According to r2SCAN+rVV10, InSiSe3 (P-31m, no. 162) has a calculated monolayer Eg,dir − Eg of 0.16 eV, a depth of the highest occupied state below the vacuum level in an isolated layer of 6.22 eV, a vacuum-level shift from one side of a freestanding layer to the other of 0.00 eV, a calculated Eg(monolayer) − Eg(bulk) of 0.69 eV and a net magnetic moment per unit area of a freestanding monolayer of 0 μB per nm². At the r2SCAN+D4 level, Al4O11As2 (R32, no. 155) shows a calculated monolayer Eg,dir − Eg of 0.00 eV, a depth of the highest occupied state below the vacuum level in an isolated layer of 10.12 eV, a vacuum-level shift from one side of a freestanding layer to the other of 0.00 eV, a calculated Eg(monolayer) − Eg(bulk) of 1.03 eV and a net magnetic moment per unit area of a freestanding monolayer of 0 μB per nm². According to r2SCAN+D4, HfSeS (P3m1, no. 156) has a calculated monolayer Eg,dir − Eg of 0.77 eV, a depth of the highest occupied state below the vacuum level in an isolated layer of 6.13 eV, a vacuum-level shift from one side of a freestanding layer to the other of 0.06 eV, a calculated Eg(monolayer) − Eg(bulk) of 0.13 eV and a net magnetic moment per unit area of a freestanding monolayer of 0 μB per nm².